We ran HSE06 on an O vacancy near the interface of amorphous HfO2 on amorphous SiO2 (model 2) (0.3 Å into the amorphous HfO2 from interface 1, total charge 0, reaction: the O vacancy + H2 → 2 H on its cations) (remark: one path at one site in one model; the H2 is bound to the site; may include a change elsewhere in the stack; the start is hardly a minimum; not checked against measurements) and found that its energy of the reaction-path starting point relative to the neutral site and H2 at infinite separation is 0.95 eV. We ran HISS on regular zirconium-oxygen bond near the interface of amorphous ZrO2 on amorphous Al2O3 (1.3 Å into the amorphous ZrO2 from interface 1, total charge 0, reaction: Zr-O + H2 → Zr-H + H-O) (remark: one path at one site in one model; an end point may not be fully relaxed; not checked against measurements) and found that its energy of the reaction-path starting point relative to the neutral site and H2 at infinite separation is 1.17 eV. We ran r2SCAN+rVV10 on a normal Si-O bond close to the Si(001)/SiO2 interface (0.5 Å into the Si from interface 1, total charge 0, reaction: Si-O + H2 → Si-H + H-O) (remark: one path at one site in one model; not checked against measurements) and found that its energy of the reaction-path starting point relative to the neutral site and H2 at infinite separation is 0.02 eV, its energy at the top of the minimum-energy path relative to the unreacted neutral site and isolated H2 is 2.10 eV and its EFS − E(site⁰) − E(H2, gas) is 1.01 eV. We ran HSE06 on an O vacancy close to the SiO2/GaN interface for the two polar orientations of GaN (6.1 Å into the amorphous SiO2 from interface 1, the Ga face, (0001), of GaN against SiO2, total charge 0, reaction: Si-Si + H2 → Si-H + H-Si) (remark: one path at one site in one model; may include a change elsewhere in the stack; not checked against measurements) and found that its energy of the reaction-path starting point relative to the neutral site and H2 at infinite separation is 0.13 eV, its energy at the top of the minimum-energy path relative to the unreacted neutral site and isolated H2 is 2.09 eV and its EFS − E(site⁰) − E(H2, gas) is -1.75 eV. When O vacancy in the vicinity of the a-InGaZnO4/a-SiO2 interface (model no. 2) (0.5 Å into the amorphous InGaZnO4 from interface 2, total charge 0, reaction: the O vacancy + H2 → 2 H on its cations) is calculated with HISS (remark: one path at one site in one model; not checked against measurements), the energy of the reaction-path starting point relative to the neutral site and H2 at infinite separation is 0.40 eV, the energy at the top of the minimum-energy path relative to the unreacted neutral site and isolated H2 is 1.67 eV and the EFS − E(site⁰) − E(H2, gas) is -0.57 eV. When a vacant O site near the interface of La-doped HfO2/SiO2 on Si(001) (0.3 Å into the amorphous SiO2 from interface 3, the second interface of SiO2 with HfO2, total charge 0, reaction: the O vacancy + H2 → 2 H on its cations) is calculated with r2SCAN+rVV10 (remark: one path at one site in one model; not checked against measurements), the energy of the reaction-path starting point relative to the neutral site and H2 at infinite separation is -0.08 eV, the energy at the top of the minimum-energy path relative to the unreacted neutral site and isolated H2 is 0.05 eV and the EFS − E(site⁰) − E(H2, gas) is -1.18 eV. We ran r2SCAN on a near-interface oxygen vacancy in the Al2O3/As-terminated In0.5Ga0.5As(001) stack (5.2 Å into the amorphous Al2O3 from interface 1, the upper As-terminated (001) face of In0.5Ga0.5As against Al2O3, total charge 0, reaction: the O vacancy + H2 → 2 H on its cations) (remark: one path at one site in one model; not checked against measurements) and found that its energy of the reaction-path starting point relative to the neutral site and H2 at infinite separation is 0.53 eV, its energy at the top of the minimum-energy path relative to the unreacted neutral site and isolated H2 is 0.94 eV and its EFS − E(site⁰) − E(H2, gas) is -0.92 eV. We ran HISS on a regular Si-O bond near the Al2O3/4H-SiC(0001) interface (0.0 Å into the amorphous Al2O3 from interface 1, the Si face, (0001), of 4H-SiC against Al2O3, total charge 0, reaction: Si-O + H2 → Si-H + H-O) (remark: one path at one site in one model; not checked against measurements) and found that its energy of the reaction-path starting point relative to the neutral site and H2 at infinite separation is 0.56 eV, its energy at the top of the minimum-energy path relative to the unreacted neutral site and isolated H2 is 3.04 eV and its EFS − E(site⁰) − E(H2, gas) is 1.70 eV. We ran HSE06 on an O vacancy near the interface of SiO2 on Si0.75Ge0.25(110) strained to Si (0.1 Å into the Si0.75Ge0.25 from interface 1, total charge 0, reaction: Si-Si + H2 → Si-H + H-Si) (remark: one path at one site in one model; not checked against measurements) and found that its energy of the reaction-path starting point relative to the neutral site and H2 at infinite separation is 0.12 eV, its energy at the top of the minimum-energy path relative to the unreacted neutral site and isolated H2 is 2.36 eV and its EFS − E(site⁰) − E(H2, gas) is -0.15 eV.